Computed values

BaSr2H6 in No. 71
functional: r2SCAN shifted to the HSE06 gap
refractive index at long wavelengths: 1.81
electronic permittivity: 3.27
refractive index at 589 nm: 1.88
birefringence at long wavelengths: 0.005
birefringence at 589 nm: 0.006
onset of direct absorption at 1 per μm: 3.52 eV

Y3Cu3Zn8 in No. 71
functional: r²SCAN
mean Bader basin volume (Y): 15.8 Å³
mean Bader basin volume (Cu): 15.4 Å³
mean Bader basin volume (Zn): 17.8 Å³

Ta3NbZn8 in P3m1
functional: r²SCAN
reflectance (450 nm): 48 %
reflectance (550 nm): 50 %
reflectance (633 nm): 59 %
reflectance (650 nm): 60 %

NiP4 in No. 12
functional: r²SCAN
elastic constant (C11): 249 GPa
elastic constant (C12): 87.0 GPa
elastic constant (C13): 53.7 GPa
elastic constant (C22): 131 GPa
elastic constant (C23): 88.8 GPa
elastic constant (C33): 172 GPa

Hf2Zn2In in P4/mbm
functional: r²SCAN
volume: 18 Å³/atom

La2Zn4GaAl3 in P-4m2
functional: r²SCAN
width of hyperbolic range: 0.00 eV
mean interband ε2 from 800 to 2500 nm: 28

CuScSn2Se5 in No. 36, 119Sn Mössbauer spectroscopy
functional: r2SCAN+rVV10
mean isomer shift against CaSnO3 or SnO2: 3.05 mm/s

La3AgGeS7 in No. 173
functional: r²SCAN
electron effective mass: 1.20 m_e

Cs2RbFe(CN)6 in No. 14
functional: r²SCAN
elastic constant (C11): 19.8 GPa
elastic constant (C12): 15.2 GPa
elastic constant (C13): 10.2 GPa
elastic constant (C22): 27.4 GPa
elastic constant (C23): 9.4 GPa
elastic constant (C33): 21.2 GPa

Cs2Ni3Se4 in No. 69
functional: r2SCAN+rVV10 shifted to the HSE06 gap
refractive index at long wavelengths: 2.52
electronic permittivity: 6.37
refractive index at 589 nm: 2.86
birefringence at long wavelengths: 0.161
birefringence at 589 nm: 0.138
onset of direct absorption at 1 per μm: 2.41 eV

FrAuThTe3 in No. 63
functional: r2SCAN+rVV10
volume: 37 Å³/atom

MnBO3 in No. 11
functional: r2SCAN+U
energy above hull: 59 meV/atom
density: 3.98 g/cm³